copper dialuminide [I4/mcm], copper atoms randomly occupying aluminum lattice sites, 6.2 per 100 lattice sites, or 9% of the Al sites
functional: DFT (PBEsol)
ρ: 4.85 g/cc
ΔV/V$_{0}$ vs. the defect-free crystal with equal site count (uncertainty ≥ 0.5 percentage points): -2.1 %